* ferroelectric NbLiO3 [R3c, #161], N_O: DFT (r2SCAN) QTAIM charge of the N atom with the defect in the +5 charge state 0.52 e, QTAIM charge of the N atom with the defect in the +4 charge state 0.12 e, QTAIM charge of the N atom with the defect in the -1 charge state -1.48 e
* rutile SnO2, N_i: DFT (r2SCAN) QTAIM charge of the N atom with the defect in the +3 charge state 0.52 e, QTAIM charge of the N atom with the defect in the +2 charge state 0.19 e, QTAIM charge of the N atom with the defect in the +1 charge state -0.14 e, QTAIM charge of the N atom with the defect in the 0 charge state -0.51 e
* cubic ordered InAs0.25P0.75 [P-43m, #215], N_i, an ordered alloy: r2SCAN+rVV10 QTAIM charge of the N atom with the defect in the 0 charge state -1.82 e
* ZnTe [F-43m], interstitial N: r2SCAN+rVV10 QTAIM charge of the N atom with the defect in the 0 charge state -1.18 e, QTAIM charge of the N atom with the defect in the -1 charge state -1.34 e, QTAIM charge of the N atom with the defect in the -3 charge state -1.50 e